Simulation summary

bare Si(001)-2×1 surface, reaction SiHCl3(g) → SiCl3* + H* (dissociative adsorption) at the two atoms of one dimer (bare Si and bare Si), slab model with a 2.36 nm² lateral cell by HSE06-D3(BJ)//r²SCAN+rVV10 (remark: not checked against measurements) → adsorption energy before reaction (negative if bound) -0.54 eV, E(product) − E(separated reactants) -2.65 eV
α-cristobalite SiO2(101) with single silanols (one OH per surface Si) at 4.9 per nm², reaction O-SiMe2(NMe2)* + H2 → O-SiHMe2* + HNMe2 (co-reactant's ligand exchange; following O-H* + SiMe2(NMe2)2 → O-SiMe2(NMe2)* + HNMe2; the grafted Si is bonded to one O of the surface), slab model with a 1.63 nm² lateral cell by RPBE//r²SCAN+rVV10 (remark: not checked against measurements) → adsorption energy before reaction (negative if bound) 0.03 eV, ΔE_rxn from the separated reactants to the separated products 0.31 eV, ΔE_rxn from the separated reactants to the adsorbed products, prior to desorption 0.52 eV, energy needed to release the adsorbed product into the gas phase -0.21 eV